Computed values

transition-state theory on r²SCAN+rVV10 with PBEsol's prefactor gives a single Fe adatom at a triangular-microfacet step edge (B step) on the (111) face of Pt (remark: this method missed its lab check on barriers; the slab's magnetism may be an artefact; the prefactor is assumed, and may be tenfold off) a frequency per pathway of exchange descent at the step edge at 25 °C of 680000 s⁻¹, a frequency per pathway of exchange descent at the step edge at 100 °C of 1.5e+07 s⁻¹, a frequency per pathway of exchange descent at the step edge at 250 °C of 5.1e+08 s⁻¹ and a frequency per pathway of exchange descent at the step edge at 400 °C of 3.6e+09 s⁻¹.
HSE06 on r²SCAN geometries predicts that an O atom (bonded to 2 In, 1 Ga and 1 Zn at 1.84 to 2.36 Å) in amorphous indium gallium zinc oxide with an atomic ratio of In:Ga:Zn = 2:1:3 (pristine structure from quench run 5) (remark: such values missed their lab check; a learned potential made the glass) has a NQCC C_Q for ¹⁷O of 2.38 MHz.
RPBE at r²SCAN's lattice gives a defect pair of a gallium dopant on a silicon site and the oxygen interstitial in zincblende SiGe (F4̄3m, #216) (ordered phase of the alloy, net charge -1, Cs point symmetry) a defect bond length d_O-Si from a single-k-point calculation in the 64-site supercell of 1.628 Å.
PBEsol on r²SCAN geometries predicts that an interstitial Ni in OSG (SiCOH) (a quarter of bridging linkages CH₂) (averaged over the lowest-energy site in each cell) (remark: not checked against measurements; the glass is a bond-switching model; inside a band) has a (2+/+) CTL above the VBM of -0.12 eV.
r²SCAN+rVV10 predicts that a neutral As atom on C's site in bare diamond(001) (2×1) surface (1.01 nm² supercell) (remark: a carrier lies partly on the slab's underside; the reference's carrier lies at the surface, so it depends on that one's depth) has a Bader charge of the As atom (in the third atomic layer (between the dimer rows)) of 1.62 e, a Bader charge of the As atom (in the fourth atomic layer (between the dimer rows)) of 1.61 e and a Bader atomic charge of As in layer 6 of 1.71 e.
optB88-vdW//rev-vdW-DF2 predicts that the step from cyclo[CCHCHCHCH]* and O* (initial state) to cyclo[CCCHCHCH]* and OH* (final state) on the Ir(100) facet (remark: the same calculation in rev-vdW-DF2 missed its lab check) has an activation energy Ea (reference: reactants adsorbed separately) of 1.10 eV.
PBEsol on HSE06 geometries predicts that an antimony dopant on an yttrium site in cubic Y₂O₃ (charge +1, spin 1/2, on the Y site with 6 O at a mean 2.28 Å, about C3 symmetry, nucleus: O with 1 Sb at 2.22 Å and 3 Y at 2.29 to 2.35 Å, 2.22 Å from the atom with the most spin, mean of 3 alike) (remark: this charge is never the stable one) has a ¹⁷O isotropic hyperfine coupling constant of -62.4 MHz, a ¹⁷O dipolar hyperfine coupling T (A∥ = a_iso + 2T) of -15.2 MHz, a CQ(¹⁷O) of -3.88 MHz and a N↑ − N↓ in the atom's Voronoi cell of 0.112 electrons.
optB88-vdW//rev-vdW-DF2 gives the reaction 2 Ni(acac)2(g) + 7/2 [AlCl3]2(g) + 13/2 H2(g) → Ni2Al3(s) + 4 Al(acac)Cl2(g) + 13 HCl(g) (acac: acetylacetonate) (remark: this method missed its lab check, putting depositions too far uphill) an E_elec(products) − E_elec(reactants) of 5.41 eV, a ΔG_rxn (200 °C, each gas at 1 bar) of 1.74 eV, a ΔG_rxn (300 °C, each gas at 1 bar) of 0.99 eV and a ΔG_rxn (400 °C, each gas at 1 bar) of 0.25 eV.
r2SCAN gives a Ga atom (neighbours O at 1.85, 1.87 and 1.91 Å; H at 1.58 Å; nearest metal Zn at 2.96 Å; 1.58 Å from the defect) at an O vacancy holding two H (charge +2; as one H on metal and a hydroxyl; the missing O was bonded to 1 Ga and 3 Zn; nearest metals Ga at 1.7 Å, Zn at 2.3 Å, Zn at 2.8 Å, Zn at 3.0 Å and Zn at 3.4 Å) in amorphous gallium zinc oxide with an atomic Ga:Zn ratio of 1:2 (remark: not checked against measurements; a learned potential made the glass; without the cell's charged background, about 0.2 eV higher per unit of positive charge; with the core hole its sign may differ) a Ga 1s binding energy shift in the initial-state approximation, relative to the Ga mean in the pristine film of 0.15 eV and a change in the atom's initial-state Ga 1s binding energy on introducing the defect of 0.21 eV.
rev-vdW-DF2//r²SCAN+rVV10 gives the etch step (*N)2(*NH)Si(NH2) + HCl(g) → (*N)2(*NH)SiCl + NH3(g) (HCl replacing NH2) on β-Si3N4(0001) with 6.0 NH2 and 6.0 NH per nm² (1.50 nm² cell) (remark: r2SCAN+rVV10 missed its lab check on barriers; a higher saddle may lie on the way; the saddle covers only a later part of the step) a reaction barrier with respect to the adsorbed reactant of 1.77 eV, a transition-state energy vs. reactants at infinite separation of 0.82 eV and a maximum energy climb along the path through desorption, from any state to a later one of 1.77 eV.
HSE06 gives Ge-on-Ga substitutional defect near the amorphous HfO₂/amorphous InGaZnO₄ heterointerface (d_int = 2.9 Å (in a-InGaZnO₄, from interface #1)) (remark: one site in one model; shallow levels aren't counted) a q for E_VBM ≤ EF ≤ E_CBM in a-InGaZnO₄ of 1 e.
HSE06-D3(BJ)//r²SCAN+rVV10 predicts that the reaction O-SiH2(NHtBu)* + NH2 → O-SiH(NHtBu)* + NH3 (hydrogen abstraction by a radical; following O-H* + SiH2(NHtBu)2 → O-SiH2(NHtBu)* + tBuNH2; the grafted Si is bonded to one O of the surface) on α-cristobalite SiO₂(101) surface with 4.9 single silanol groups/nm² (cell area 1.63 nm²) (remark: not checked against measurements) has an E(separated products) − E(separated reactants) of -0.87 eV, a ΔE (separated reactants → adsorbed products, before desorption) of -1.48 eV and a gaseous product desorption energy of 0.62 eV.
r2SCAN gives a Ga atom (neighbours O at 1.85, 1.86, 1.94 and 2.05 Å; H at 1.80 Å; nearest metal Ga at 2.91 Å; 1.6 Å from the defect) at an O vacancy holding one H (charge +1; as H on metal; the missing O was bonded to 1 In and 2 Ga; nearest metals Ga at 1.6 Å, In at 2.1 Å, Ga at 2.1 Å, In at 3.5 Å and Ga at 3.7 Å) in amorphous indium gallium oxide with an atomic In:Ga ratio of 1:1 (remark: not checked against measurements; a learned potential made the glass; without the cell's charged background, about 0.2 eV higher per unit of positive charge; with the core hole its sign may differ) a Ga 1s binding energy shift in the initial-state approximation, relative to the Ga mean in the pristine film of 0.58 eV and a change in the atom's initial-state Ga 1s binding energy on introducing the defect of 0.66 eV.
harmonic transition-state theory on rev-vdW-DF2 gives Hf(CH₂)(CH₃)* dissociation into Hf(CH₃)* and CH₂* on the Hf/N-terminated HfN(100) surface (remark: this method missed its lab check on barriers) a base-10 logarithm of the forward reaction rate constant in s⁻¹ at 200 °C of -4.9, a base-10 logarithm of the forward reaction rate constant in s⁻¹ at 300 °C of -1.9, a base-10 logarithm of the forward reaction rate constant in s⁻¹ at 400 °C of 0.2 and a lg(k_rev/s⁻¹) at 300 °C, site-normalised, unit coverages of 12.2.
LAK on r²SCAN geometries gives an O atom (bonded to 4 In; 3.94 Å from the defect) at an O vacancy holding one H (charge -1; as H on metal; the missing O was bonded to 2 In and 2 Zn; nearest metals Zn at 1.8 Å, In at 1.9 Å, In at 1.9 Å, Zn at 2.5 Å and Zn at 3.1 Å) in amorphous In-Ga-Zn oxide (In:Ga:Zn = 5:1:6) (remark: such values missed their lab check; a learned potential made the glass; the structure isn't a minimum in HSE06; metals trap two of the electrons, and in HSE06 such forms are almost never as stable as charge +1; the sign means little, as η is near 1) a NQCC C_Q for ¹⁷O of 1.20 MHz.
r²SCAN on HSE06 geometries gives a defect pair of a fluorine dopant on an oxygen site and a gallium dopant on a magnesium site in MgO (charge +1, spin 1/2, about C4v symmetry, nucleus: Mg with 1 F at 1.95 Å and 5 O at 1.99 to 2.10 Å, 4.49 Å from the atom with the most spin) (remark: this charge is never the stable one; the isotropic part lacks core polarization) an A_iso(²⁵Mg) of -2.84 MHz and an anisotropic ²⁵Mg hyperfine coupling constant b (A∥ = a + 2b) of -0.22 MHz.